Formula	Symmetry	Case	Functional	Remark	Result	observed
Ag<sub>2</sub>PbAsI	P3m1	-	MACE-MPA-0 (machine-learned potential)	-	lowest q = 0 optical phonon frequency ν<sub>opt</sub> (minus sign if imaginary) 24.80 1/cm	-
GaAl<sub>4</sub>As<sub>5</sub>	Cm	-	PBEsol	-	formation energy -0.41 eV per atom	-
Sr<sub>3</sub>PtCrO<sub>6</sub>	C2/c	-	PBE+U	-	average volume per atom 14.4 Å³ per atom	-
HfSSe	P3m1	+1.5% biaxial strain in the (0001) plane	GW (G0W0 from PBE)	-	calculated direct band gap 2.491 eV	-
BiInSe<sub>3</sub>	-	sheet, +3.6% uniaxial strain in its plane, at right angles to a shortest lattice vector, other dimensions held	HSE06@PBE	-	EA 4.94 eV	-
zinc-blende scandium(III) nitride	-	-	PBE	-	polycrystalline transverse sound velocity 3.673 km s⁻¹; θ<sub>D</sub> from the mean sound velocity 502.7 K	ScN (Fm-3m): Debye temperature = 721 K
lithium metatantalate (LiTaO<sub>3</sub>)	Pm-3m	-	LDA	doubtful	conduction-band effective mass 0.40 mₑ	-
ScInAl<sub>2</sub>O<sub>6</sub>	R3	-	LDA	doubtful: it includes the strain energy of another functional's geometry	formation energy -3.08 eV per atom	-
Fe<sub>9</sub>CoPd<sub>2</sub>	P4/mmm	+1.5% biaxial strain in the (001) plane	LDA	-	calculated E<sub>g</sub> 0.00 eV	-
InGaSe<sub>2</sub>	I4/mcm	+0.8% uniaxial strain along [100]	PET-OMAD-S (machine-learned potential)	-	average volume per atom 24.7 Å³ per atom	-
In2CuO4	I4/mmm	-	revTPSS	-	density of states within about 0.2 eV of the Fermi energy 0.104 states/eV per atom	-
B<sub>13</sub>N<sub>2</sub>	R-3m	at 4 GPa	LDA	-	density of states within about 0.4 eV of the Fermi energy 0.177 states/eV per atom	-
dipotassium telluride (K<sub>2</sub>Te)	Fm-3m	+1.8% shear strain between [001] and [110]	PBEsol	-	calculated E<sub>g</sub> 1.84 eV	-
Pb3Zr2TiO9	Amm2	-3% biaxial strain in the (100) plane	r²SCAN+rVV10	doubtful	conduction-band effective mass 1.45 mₑ	-
MgHgSe<sub>2</sub>	R3m	-	GW (G0W0 from PBE)	-	calculated E<sub>g</sub> 0.92 eV	-
TlGaTe2	P4/mmm	-	HSE06	-	calculated E<sub>g</sub> 0.00 eV	TlGaTe2 (I4/mcm): band gap = 1.2 eV (indirect)